Simulation summary

H2O2 + Si(OH)3(OIn(OH)2(H2O)) → In(OH)2(OOH)(H2O) + Si(OH)4 (in water), undissociated molecules at 1 mol/L in pure water, no explicit solvent
functional: ωB97M-V/SMD//B3LYP-D4
remark: checked against only a few measurements
ΔG of reaction (25 °C): 25.1 kJ mol⁻¹
electronic energy of reaction: 33.6 kJ mol⁻¹

transformation of Si(OH)(NH2)2(OSiH3) plus H2O2 into Si(OH)(NH2)2(OOH) plus SiH3(OH) under aqueous conditions, undissociated molecules at 1 mol/L in pure water, no explicit solvent
functional: ωB97M-V/C-PCM//B3LYP-D4
remark: checked against only a few measurements
ΔG of reaction (25 °C): 25.0 kJ mol⁻¹

transformation of S(O)2(OH)(OOH) plus GeH(GeH3)3 into H2SO4 plus GeH(GeH3)2(OGeH3) under aqueous conditions, undissociated molecules at 1 mol/L in pure water, no explicit solvent
functional: r2SCAN-D4/SMD//B3LYP-D4
remark: checked against only a few measurements
ΔG of reaction (25 °C): -343.5 kJ mol⁻¹

aqueous reaction H3PO4 + Sc(OH)2(NHScF(OH)(H2O))(H2O) → ScF(OH)(OP(O)(OH)2)(H2O) + Sc(OH)2(NH2)(H2O), undissociated molecules at 1 mol/L in pure water, no explicit solvent
functional: DLPNO-CCSD(T)/CBS//B3LYP-D4 plus ωB97M-V/SMD solvation
remark: checked against only a few measurements
ΔG of reaction (25 °C): -101.3 kJ mol⁻¹

transformation of HOCl plus GeH2(SiH3)2 into HCl plus GeH(OH)(SiH3)2 under aqueous conditions, undissociated molecules at 1 mol/L in pure water, no explicit solvent
functional: r2SCAN-D4/SMD//B3LYP-D4
remark: checked against only a few measurements
ΔG of reaction (25 °C): -261.0 kJ mol⁻¹

transformation of HOCl plus GeH(SiH3)3 into HCl plus GeH(SiH3)2(OSiH3) under aqueous conditions, undissociated molecules at 1 mol/L in pure water, no explicit solvent
functional: PBE0-D3(BJ)/SMD//B3LYP-D4
remark: checked against only a few measurements
ΔG of reaction (25 °C): -306.0 kJ mol⁻¹

transformation of SiH2(CH3)2 plus H2O into SiH(OH)(CH3)2 plus H2 under aqueous conditions, undissociated molecules at 1 mol/L in pure water, no explicit solvent
functional: LC-ωPBE-D3(BJ)/SMD//B3LYP-D4
remark: checked against only a few measurements
ΔG of reaction (25 °C): -68.9 kJ mol⁻¹

aqueous reaction SiF3(Si(GeH3)(SiH3)2) + H2O2 → SiF3(OSi(GeH3)(SiH3)2) + H2O, undissociated molecules at 1 mol/L in pure water, no explicit solvent
functional: r2SCAN-D4/SMD//B3LYP-D4
remark: checked against only a few measurements
ΔG of reaction (25 °C): -489.8 kJ mol⁻¹

HCl + Zr(OH)3(OZrF2(OH)) → ZrF2Cl(OH) + Zr(OH)4 (in water), undissociated molecules at 1 mol/L in pure water, no explicit solvent
functional: PBE0-D3(BJ)/SMD//B3LYP-D4
remark: checked against only a few measurements
ΔG of reaction (25 °C): -20.3 kJ mol⁻¹

aqueous reaction HF + SiF3(C(SiH3)3) → SiF4 + SiH3(CH(SiH3)2), undissociated molecules at 1 mol/L in pure water, no explicit solvent
functional: r2SCAN-D4/SMD//B3LYP-D4
remark: checked against only a few measurements; the continuum hydrates HF too weakly
ΔG of reaction (25 °C): -102.6 kJ mol⁻¹

transformation of Si(CH3)3(NHSiH3) plus H2O2 into Si(CH3)3(OOH) plus SiH3(NH2) under aqueous conditions, undissociated molecules at 1 mol/L in pure water, no explicit solvent
functional: DLPNO-CCSD(T)/CBS//B3LYP-D4 plus ωB97M-V/SMD solvation
remark: checked against only a few measurements
ΔG of reaction (25 °C): -25.9 kJ mol⁻¹

transformation of H3PO4 plus SiH2(OH)(GeH3) into H2O plus P(O)(OH)2(OSiH2GeH3) under aqueous conditions, undissociated molecules at 1 mol/L in pure water, no explicit solvent
functional: ωB97M-V/SMD//B3LYP-D4
remark: checked against only a few measurements
ΔG of reaction (25 °C): 4.0 kJ mol⁻¹
electronic energy of reaction: -15.8 kJ mol⁻¹

aqueous reaction H2O + Sn(OH)(OSnOH) → Sn(OH)2 + Sn(OH)2, undissociated molecules at 1 mol/L in pure water, no explicit solvent
functional: PBE0-D3(BJ)/SMD//B3LYP-D4
remark: checked against only a few measurements
ΔG of reaction (25 °C): -6.0 kJ mol⁻¹

transformation of S(O)2(OH)(OOH) plus SiH(OSiH3)3 into H2SO4 plus Si(OH)(OSiH3)3 under aqueous conditions, undissociated molecules at 1 mol/L in pure water, no explicit solvent
functional: DLPNO-CCSD(T)/CBS//B3LYP-D4 plus ωB97M-V/SMD solvation
remark: checked against only a few measurements
ΔG of reaction (25 °C): -474.5 kJ mol⁻¹

the aqueous reaction H2O + Si(OH)3(Si(GeH3)(SiH3)2) → Si(OH)4 + SiH(GeH3)(SiH3)2, undissociated molecules at 1 mol/L in pure water, no explicit solvent
functional: ωB97M-V/C-PCM//B3LYP-D4
remark: checked against only a few measurements
ΔG of reaction (25 °C): -119.5 kJ mol⁻¹

H3PO4 + SiF(OH)2(CH2SiH3) reaction leading to SiH3(CH3) + SiF(OH)2(OP(O)(OH)2) in an aqueous medium, undissociated molecules at 1 mol/L in pure water, no explicit solvent
functional: LC-ωPBE-D3(BJ)/SMD//B3LYP-D4
remark: checked against only a few measurements
ΔG of reaction (25 °C): -72.9 kJ mol⁻¹

transformation of HBr plus Al(OH)2(AsH2)(H2O) into AsH3 plus AlBr(OH)2(H2O) under aqueous conditions, undissociated molecules at 1 mol/L in pure water, no explicit solvent
functional: r2SCAN-D4/SMD//B3LYP-D4
remark: checked against only a few measurements
ΔG of reaction (25 °C): -121.2 kJ mol⁻¹

Si(OH)3(OCH3) + H3PO4 reaction leading to CH3OH + Si(OH)3(OP(O)(OH)2) in an aqueous medium, undissociated molecules at 1 mol/L in pure water, no explicit solvent
functional: DLPNO-CCSD(T)/CBS//B3LYP-D4 plus ωB97M-V/SMD solvation
remark: checked against only a few measurements
ΔG of reaction (25 °C): -2.7 kJ mol⁻¹

transformation of H3PO4 plus GeF3(NH2) into NH3 plus P(O)(OH)2(OGeF3) under aqueous conditions, undissociated molecules at 1 mol/L in pure water, no explicit solvent
functional: ωB97M-V/SMD//B3LYP-D4
remark: checked against only a few measurements
ΔG of reaction (25 °C): 24.1 kJ mol⁻¹
electronic energy of reaction: 17.1 kJ mol⁻¹

transformation of S(O)2(OH)(OOH) plus SiH4 into H2SO4 plus SiH3(OH) under aqueous conditions, undissociated molecules at 1 mol/L in pure water, no explicit solvent
functional: ωB97M-V/SMD//B3LYP-D4
remark: checked against only a few measurements
ΔG of reaction (25 °C): -434.8 kJ mol⁻¹
electronic energy of reaction: -442.0 kJ mol⁻¹

transformation of H2O plus Sn(OH)3(OSiF3) into SiF3(OH) plus Sn(OH)4 under aqueous conditions, undissociated molecules at 1 mol/L in pure water, no explicit solvent
functional: r2SCAN-D4/SMD//B3LYP-D4
remark: checked against only a few measurements
ΔG of reaction (25 °C): -1.2 kJ mol⁻¹

transformation of Cl2 plus SiH(SiH3)3 into HCl plus SiCl(SiH3)3 under aqueous conditions, undissociated molecules at 1 mol/L in pure water, no explicit solvent
functional: ωB97M-V/SMD//B3LYP-D4
remark: checked against only a few measurements
ΔG of reaction (25 °C): -266.9 kJ mol⁻¹
electronic energy of reaction: -270.0 kJ mol⁻¹

transformation of S(O)2(OH)(OOH) plus GeH2(SiH3)2 into H2SO4 plus GeH(OH)(SiH3)2 under aqueous conditions, undissociated molecules at 1 mol/L in pure water, no explicit solvent
functional: DLPNO-CCSD(T)/CBS//B3LYP-D4 plus ωB97M-V/SMD solvation
remark: checked against only a few measurements
ΔG of reaction (25 °C): -374.6 kJ mol⁻¹

transformation of H2O2 plus Ge(OH)2(GeH3)(OGeH3) into Ge(OH)2(OOH)(GeH3) plus GeH3(OH) under aqueous conditions, undissociated molecules at 1 mol/L in pure water, no explicit solvent
functional: DLPNO-CCSD(T)/CBS//B3LYP-D4 plus ωB97M-V/SMD solvation
remark: checked against only a few measurements
ΔG of reaction (25 °C): 9.6 kJ mol⁻¹

transformation of HCl plus AlCl2(NH2)(H2O) into NH3 plus AlCl3(H2O) under aqueous conditions, undissociated molecules at 1 mol/L in pure water, no explicit solvent
functional: PBE0-D3(BJ)/SMD//B3LYP-D4
remark: checked against only a few measurements
ΔG of reaction (25 °C): 7.2 kJ mol⁻¹

transformation of H2O2 plus SiH2(OH)(GeH3) into H2O plus SiH(OH)2(GeH3) under aqueous conditions, undissociated molecules at 1 mol/L in pure water, no explicit solvent
functional: ωB97M-V/SMD//B3LYP-D4
remark: checked against only a few measurements
ΔG of reaction (25 °C): -437.7 kJ mol⁻¹
electronic energy of reaction: -455.9 kJ mol⁻¹

aqueous reaction NH2OH + H16OSi10 (SMILES O[SiH]1[SiH]2[SiH2][SiH]3[SiH2][SiH]([SiH2]2)[SiH2][SiH]1[SiH2]3) → H17NO2Si10 (SMILES NO[Si]1(O)[SiH]2[SiH2][SiH]3[SiH2][SiH]([SiH2]2)[SiH2][SiH]1[SiH2]3) + H2, undissociated molecules at 1 mol/L in pure water, no explicit solvent
functional: DLPNO-CCSD(T)/CBS//B3LYP-D4 plus ωB97M-V/SMD solvation
remark: checked against only a few measurements
ΔG of reaction (25 °C): -64.5 kJ mol⁻¹

transformation of Cl2 plus Si(OH)2(SiH3)2 into SiCl(OH)2(SiH3) plus SiH3Cl under aqueous conditions, undissociated molecules at 1 mol/L in pure water, no explicit solvent
functional: ωB97M-V/SMD//B3LYP-D4
remark: checked against only a few measurements
ΔG of reaction (25 °C): -395.7 kJ mol⁻¹
electronic energy of reaction: -395.8 kJ mol⁻¹

the aqueous reaction H2O + GeH(GeH3)(SiH3)2 → H2 + Ge(OH)(GeH3)(SiH3)2, undissociated molecules at 1 mol/L in pure water, no explicit solvent
functional: r2SCAN-D4/SMD//B3LYP-D4
remark: checked against only a few measurements
ΔG of reaction (25 °C): 8.5 kJ mol⁻¹

the aqueous reaction CH3C(O)OOH + Si(OH)3(SiH2F) → CH3COOH + Si(OH)3(OSiH2F), undissociated molecules at 1 mol/L in pure water, no explicit solvent
functional: PBE0-D3(BJ)/SMD//B3LYP-D4
remark: checked against only a few measurements
ΔG of reaction (25 °C): -557.6 kJ mol⁻¹

the aqueous reaction HF + C6H10O3Si2 (SMILES O[Si](O)(O[SiH3])c1ccccc1) → SiH3(OH) + C6H7FO2Si (SMILES O[Si](O)(F)c1ccccc1), undissociated molecules at 1 mol/L in pure water, no explicit solvent
functional: r2SCAN-D4/SMD//B3LYP-D4
remark: checked against only a few measurements; the continuum hydrates HF too weakly
ΔG of reaction (25 °C): -31.9 kJ mol⁻¹

transformation of HOCl plus SiH2(GeH3)2 into HCl plus SiH(OH)(GeH3)2 under aqueous conditions, undissociated molecules at 1 mol/L in pure water, no explicit solvent
functional: ωB97M-V/SMD//B3LYP-D4
remark: checked against only a few measurements
ΔG of reaction (25 °C): -316.8 kJ mol⁻¹
electronic energy of reaction: -323.5 kJ mol⁻¹